We ran r2SCAN+rVV10 on C4H8AgNO3S2 (P21/c) and found that its electron effective mass is 3.10 m_e. When monoclinic Na3TbMo2O6 (C2/m) is calculated with r2SCAN+U, the electron effective mass is 0.45 m_e.